Calculated properties

When InGa4AlP6 (R3) (-2% biaxial strain in the (0001) plane) is calculated with r2SCAN+D3(BJ) (remark: without LO-TO splitting), the highest Γ-point phonon frequency is 470 cm⁻¹.